Q: What does LAK on r2SCAN geometries give for an In atom (bonded to 5 O; to 6 O without the defect; 2.64 Å from the defect) at an O vacancy (charge +2; the missing O was bonded to 2 In, 1 Ga and 1 Zn; nearest metals Ga at 2.2 Å, In at 2.3 Å, In at 2.6 Å, Zn at 3.7 Å and Zn at 3.7 Å) in reduced-density amorphous InGaZnO4 (ρ = 5.53 g cm⁻³) (remark: such values missed their lab check, which had only other elements; a learned potential made the glass; includes a lasting rearrangement of the glass)?
A: The QCC C_Q for In-115 is -154 MHz.